First-principles data

TiGeSb (P4/nmm) / PBEsol + SOC / ħω_ph at 50% of cumulative ρ(77 K): 15 meV
V2H (I41/amd) / r2SCAN / ħω_ph at 50% of cumulative ρ(77 K): 21 meV
A15 Zr3Hg / r2SCAN / ħω_ph at 50% of cumulative ρ(77 K): 15 meV
FeB-type hafnium monosilicide / PBEsol + SOC / ħω_ph at 50% of cumulative ρ(77 K): 15 meV
MgTa3Ru4 (I4/mmm) / r2SCAN / ħω_ph at 50% of cumulative ρ(77 K): 16 meV
orthorhombic HfTi3N4 (Cmmm, No. 65) / r2SCAN / ħω_ph at 50% of cumulative ρ(77 K): 20 meV
orthorhombic SmCoC2 (Amm2, No. 38) / r2SCAN / ħω_ph at 50% of cumulative ρ(77 K): 16 meV
tetragonal Ti4MoIr3 (I4/mmm, No. 139) / r2SCAN / ħω_ph at 50% of cumulative ρ(77 K): 12 meV